Q: What does PBEsol Born charges give for the cell's unreacted Si-H bonds (14, held in place) around the step Cl* + H* → HCl(g) (with one atom from each of two neighbouring top atoms that aren't dimerised (SiH-Cl and SiH-H); each site atom also has an outer H) on H/Si(001)-(2×1) (fully covered apart from the reacting sites) (cell area 2.4 nm²) (remark: not checked against measurements; the product may have lower forms; rough, from few k-points)?
A: The total IR intensity of their stretching modes after the reaction step (electric field normal to the surface) is 187 km/mol.

Q: What does DD-PBE0 on r2SCAN+rVV10 geometries give for a (101) superlattice of rutile TiO2 and SnO2 (1 and 1 cation planes in turn, stress-free, space group Pc) (remark: not checked against measurements)?
A: The calculated VBM–CBM gap is 3.59 eV.

Task: estimate the r2SCAN+rVV10 result for the etch step (*N)SiF3 + H2O(g) → *NH + SiF3(OH)(g) (H2O breaking the last Si-N back bond; once the site has reacted with 2 HF; the site also has a dative bond to *NH2) on amorphous Si<sub>3</sub>N<sub>4</sub> surface terminated with 4.3 NH<sub>2</sub> and 4.3 NH per nm² (attack on the 1.73 Å bond of Si, initially 1.61, 1.61 and 1.63 Å from its three F neighbours and 1.73 and 2.15 Å from its two N neighbours, 1.16 nm² slab cell) (remark: its edge-sharing tetrahedra may be unusually reactive; one patch of a glass that a learned potential made; one site of one small amorphous model; the surface is metastable, as it has a lower form).
Answer: ZPE contribution to the overall reaction energy (reactants and products both separated) 0.03 eV

Task: estimate the r2SCAN+rVV10 result for Si/Sn co-doped tetragonal ZrO<sub>2</sub> (P42/nmc) with 6.25% Si and 6.25% Sn on the cation sites (fully relaxed, single Zr<sub>28</sub>Si<sub>2</sub>Sn<sub>2</sub>O<sub>64</sub> SQS) (remark: the tetragonal cell is distorted, and is tetragonal only on average; the cell is held, and may deform if free).
Answer: effective polar phonon frequency ω<sub>eff</sub> 227 cm^-1

Q: What does r2SCAN with HSE06 band edges give for a Fe<sub>Al</sub> center in monoclinic ordered In<sub>0.125</sub>Al<sub>0.875</sub>N in Cm, No. 8 (ordered compound, not a random alloy, Wyckoff site 2a, 4 × N at d<sub>avg</sub> = 1.91 Å) (remark: this method missed its lab check)?
A: The lowest stable defect charge state is -1 e.

Q: What does harmonic transition-state theory on r2SCAN+rVV10//rev-vdW-DF2 give for the reaction AlH(iPr-amd)* → AlH* + iPr-amd* on Cu(111) (iPr-amd: N,N'-diisopropylacetamidinate) (remark: the same calculation in rev-vdW-DF2 missed its lab check on barriers; DFT didn't follow the whole path)?
A: The log10 of the forward rate coefficient in s⁻¹ at 200 °C is -4.6, the log10 of the forward rate coefficient in s⁻¹ at 300 °C is -1.7, the log10 of the forward rate coefficient in s⁻¹ at 400 °C is 0.4 and the log10 k<sub>b</sub> (s⁻¹ per site, unit coverages) at 300 °C is 11.4.

Q: What does r2SCAN + Boltzmann transport with a constant mean free path give for tetragonal BaIrGe<sub>3</sub> (barium iridium germanide) in I4mm, No. 107 (r2SCAN-optimized geometry) (remark: this method missed its lab check; the mean Hall coefficient's sign depends on the scattering that is assumed; the bands' parts of the mean Hall coefficient nearly cancel, so unequal scattering could change even its sign)?
A: The weak-field ordinary Hall coefficient at 295 K with the magnetic field along the a axis is -1.39 ×10⁻¹⁰ m³/C, the ordinary part of the weak-field Hall coefficient at 295 K for H//c (R<sub>H</sub> < 0 if electron-like) is 2.76 ×10⁻¹⁰ m³/C and the ordinary Hall coefficient R<sub>0</sub> in the weak-field limit at 295 K, averaged over directions (negative for electron-like carriers) is -0.004 ×10⁻¹⁰ m³/C.

Q: What does B2GP-PLYP-D3(BJ)//ωB97X-D3(BJ) give for gaseous SiCl2(SMe) (name: dichloro(methanethiolato)silicon) (remark: not checked against measurements)?
A: The first vertical ionization energy is 8.24 eV, the IE_ad is 7.06 eV, the vertical EA is 1.56 eV, the EA_ad is 2.55 eV and the vertical electron detachment energy of the anion is 3.38 eV.

Q: What does r2SCAN+rVV10 give for a C atom (in C2H6Al; bonded to 3 H and Al) of reacted AlMe2Cl (split into C2H6Al (on Al and O) and Cl (on Al)) on Al<sub>2</sub>O<sub>3</sub> (amorphous, bare surface) (at a coverage of 0.90/nm²) (remark: one small patch, and a learned potential made the glass; other products may be lower)?
A: The carbon–hydrogen bond length is 1.09 Å, the carbon–aluminum bond length is 1.93 Å and the vertical position with respect to the top non-H surface atom prior to adsorption is 2.8 Å.

Task: estimate the DFT (r2SCAN) result for Al<sub>W</sub>-V<sub>W</sub> in bcc wolfram (in the lowest-lying minimum on its diffusion path) (remark: the same calculation in PBEsol missed its lab check).
Answer: trace of the relaxation volume tensor -6.6 Å3

Task: estimate the harmonic transition-state theory on RPBE//rev-vdW-DF2 result for the reaction SiBr3I* → SiBr2I* + Br* on Si-terminated ZrSi2(021) (axes c < a < b) (remark: the path may rise further; only an estimate, as no saddle converged).
Answer: log10 k<sub>b</sub> (s⁻¹ per site, unit coverages) at 300 °C 1.8 and log₁₀ of the surface reaction probability per collision from the gas phase at 300 °C -7.3

Q: What does CCSD(T) with measured sublimation enthalpies give for the reaction Mo(PhMe)2(g) + 3 (CH3)3CNH2(g) → Mo(s) + 3 CH3C(CH2)CH3(g) + 3 CH3CN(g) + 4 C2H4(g)?
A: The ΔH<sub>r</sub> at 298 K is 5.18 eV.